When the etch step *GaCl2 + *N + HF(g) + H2O(g) → *GaCl2-F + *N-H + H2O(g), where F is shared with Ga (HF splitting its H-F bond over GaCl2 and N, with H2O as the proton's relay) on GaN(0001) with three Cl for every four top Ga atoms (periodic surface cell, 1.05 nm² in area) is calculated with r2SCAN+rVV10 (remark: not checked against measurements; a higher saddle may lie on the way; other bonds change too; the polar slab has an unscreened field; the saddle covers only a later part of the step), the activation energy from the adsorbed state is 2.37 eV and the TS energy relative to separated reactants is 0.65 eV. We ran r2SCAN+rVV10 on an N atom (in NH; bonded to H, and to 3 Rh of the surface) of the adsorbed product of the step NH2* → NH* + H* (earlier: NH2 is adsorbed alone) on bare (111)-oriented rhodium surface (coverage = 1.01/nm2) (remark: the product may have lower forms) and found that its d_N-H is 1.02 Å, its d(N–Rh_surf) is 1.97 Å and its height above the topmost non-hydrogen atom of the adsorbate-free surface is 1.3 Å. When an N-vacancy center plus extra H in the near-interface region of the Si2N2O/Si(001) structure (z = 0.2 Å into Si, with z = 0 at interface 1) is calculated with TASK (remark: one site in one model; one charge is only metastable; the passivant doesn't stay bonded at the defect; the defect moves or rebonds away from this site; includes a wider rearrangement of the stack; its depth differs with its charge; the same calculation in HSE06 missed its lab check), the Fermi energy relative to the Si VBM at which charge states +2 and 0 are equally stable is -0.63 eV. When a gold atom occupying a gallium lattice site (AuGa) in cubic ordered Ga0.25Al0.75P (P-43m, cubic) (alloy with ordered site occupancies) is calculated with DFT-HSE06, the r_min(Au–P), charge state q = 0 is 2.40 Å and the displacement of Au from the lattice site in charge state 0 is 0.14 Å. We ran DFT-r2SCAN on Hf on Si's site next to Hf on Si's site in β-Si3N4 (P63/m) (charge -2, atom: Hf with 5 N at 1.99 to 2.90 Å, part of the defect) and found that its ground-state partial charge on hafnium from Bader analysis is 2.13 e. We ran HISS on a near-interface carbon interstitial in SiO2/4H-SiC(11-20) (interface 2, 2.5 Å inside the a-SiO2, the +2 charge state binding to 2 O and 1 Si, the -2 state to 2 O and 1 Si) (remark: one site in one model; shallow levels aren't counted; includes a wider rearrangement of the stack; its rebonding leaves an atom further out short of a bond; the defect moves or rebonds away from this site) and found that its equilibrium defect charge at EF − EV = 0, referenced to the 4H-SiC valence band is 1 e and its q at EF = E_CBM (4H-SiC) is -2 e. We ran optB86b-vdW on a stack of MoSe2, WSe2 and WSe2 (bottom to top) in AbA BaB CbC stacking (site letters run upward, cations lowercase and anions uppercase, layers constrained to equal in-plane lattice constants) (remark: not checked against measurements; sensitive to the choice of valence shells) and found that its binding energy per interface between layers is 25.02 meV/Å². We ran r2SCAN+rVV10 on a Bi monomer on Mg(0001) and found that its nearest-neighbor Mg distance at the saddle point of the minimum-barrier hop is 2.84 Å, its adatom height at the transition state of the easiest hop, relative to the clean surface's outermost atom is 2.06 Å and its unsigned Hirshfeld spin moment of the adatom in the transition state for the easiest hop is 0.00 Bohr magnetons.